Calculated properties

r2SCAN run on La2Au4GaGe3 (space group P-4m2) finished: G = 35.1 GPa, modulus of elasticity in tension = 94.5 GPa, Poisson ratio = 0.35, calculated density = 10.7 g/cc, B = 102 GPa, universal elastic anisotropy index = 0.40
r2SCAN run on Au2InGe (space group Pmmn) finished: G = 22.2 GPa, modulus of elasticity in tension = 61.7 GPa, Poisson ratio = 0.39, calculated density = 11.6 g/cc, B = 93.0 GPa, universal elastic anisotropy index = 2.3
r2SCAN run on Hf3Ni2CuZn3 (space group P-62m) finished: G = 64.8 GPa, modulus of elasticity in tension = 170 GPa, Poisson ratio = 0.31, calculated density = 11.1 g/cc, B = 149 GPa, universal elastic anisotropy index = 0.82
r2SCAN run on SrAuIn (space group Pnma) finished: G = 20.9 GPa, modulus of elasticity in tension = 55.7 GPa, Poisson ratio = 0.33, calculated density = 8.41 g/cc, B = 54.9 GPa, universal elastic anisotropy index = 1.0